Crystal  Symmetry  System  Theory  Remark  Result
cinnabar-type HgO  P3121  -  PBE+rVV10L  doubtful  hole mass (harmonic mean over directions) 1.751 m_e
indium scandium aluminum oxide (InScAl2O6)  No. 8  -  DFT-r2SCAN  -  hole mass (harmonic mean over directions) 2.214 m_e
HfGe2TiO8  C2/m  +2% biaxial strain in the (010) plane  DFT-PBEsol  -  hole mass (harmonic mean over directions) 1.966 m_e; energy relative to the unstrained cell 9.250 meV/atom; mean in-plane stress, positive in tension 7.116 GPa
Pb3GeSSe2Te  -  two-dimensional crystal  LDA (VWN)  doubtful  hole mass (harmonic mean over directions) 0.184 m_e
strontium hafnium zirconium oxide (Sr2HfZrO6)  No. 87  -  DFT-PBE  doubtful  hole mass (harmonic mean over directions) 2.557 m_e
ScGe2SbSe5  No. 156  -  DFT-PBE  -  hole mass (harmonic mean over directions) 0.805 m_e
lead zirconium titanium oxide (Pb3ZrTi2O9)  No. 25  +3% biaxial strain in the (010) plane, other dimensions held  vdW-DF-C09  -  hole mass (harmonic mean over directions) 0.530 m_e; energy relative to the unstrained cell 18.02 meV/atom; mean in-plane stress, positive in tension 6.602 GPa
HfZrGe2O8  P2  -  DFT (LDA)  doubtful  hole mass (harmonic mean over directions) 2.474 m_e
Cd3Mg3S4Se2  No. 156  -  DFT-PBE  -  hole mass (harmonic mean over directions) 0.484 m_e
indium scandium aluminum oxide (In2ScAlO6)  No. 148  -  DFT-PBEsol  -  hole mass (harmonic mean over directions) 2.038 m_e
magnesium cadmium tungsten oxide (Mg2CdWO6)  No. 44  -  DFT-r2SCAN  doubtful  hole mass (harmonic mean over directions) 1.242 m_e
aluminum gallium zinc oxide (AlGaZnO4)  No. 160  +1.5% uniaxial strain along [11-20]  DFT-PBE  doubtful  hole mass (harmonic mean over directions) 1.217 m_e
SnGe4Te5  No. 8  +2.4% biaxial strain in the (001) plane, other dimensions held  DFT-PBE  doubtful  hole mass (harmonic mean over directions) 0.151 m_e
cesium tantalum niobium oxide (Cs2TaNbO6)  No. 225  -  WC  doubtful  hole mass (harmonic mean over directions) 0.577 m_e
NaZnCO3F  No. 187  at 2 GPa  DFT-PBE  doubtful  hole mass (harmonic mean over directions) 2.381 m_e
Ba3HfSn2O9  P4/mmm  +1% uniaxial strain along [110], other dimensions held  DFT-PBEsol  -  hole mass (harmonic mean over directions) 1.825 m_e; energy relative to the unstrained cell 1.057 meV/atom; uniaxial stress, positive in tension 2.803 GPa
MgZnSi2As4  No. 82  -  DFT-PBEsol  -  hole mass (harmonic mean over directions) 0.179 m_e
rutile-type VF2  -  +1% biaxial strain in the (001) plane  mBJ  -  hole mass (harmonic mean over directions) 4.629 m_e; largest spin moment on one atom 2.760 μB
α-Si3N4  -  +1.6% biaxial strain in the (11-20) plane  DFT-PBE  -  hole mass (harmonic mean over directions) 1.484 m_e; mean in-plane stress, positive in tension 7.051 GPa
MgZn2S2Te  No. 44  -  PBEsol+D3  -  hole mass (harmonic mean over directions) 0.570 m_e
Ca2Br3Cl  Pm  +2.4% uniaxial strain along [001]  revTPSS  -  hole mass (harmonic mean over directions) 1.679 m_e
KNaSbNbO6  No. 216  -1.5% biaxial strain in the (110) plane  mBJ  doubtful  hole mass (harmonic mean over directions) 1.775 m_e
Ga2InP2As  Imm2  -  PBEsol+D3(BJ)  -  hole mass (harmonic mean over directions) 0.138 m_e
WMoSe4  P-6m2  -1% biaxial strain in the (0001) plane  GLLB-SC  -  hole mass (harmonic mean over directions) 0.950 m_e